Computed values

formula; symmetry; case; theory; calculated minimum direct energy gap [eV]
KVCl6; F-43m, cubic; -; GGA-PBEsol; 0.727
Ba4Bi2S (010); C2/m, monoclinic; slab thickness = 9.6 Å; r²SCAN; 0.342
Rb2NbO3F; -; (100) thin film, ca. 10 Å thick, outermost rubidium exchanged for sodium; HSE; 3.018
ordered Cd0.8Zn0.2S; R3m, rhombohedral; -; HSE; 2.187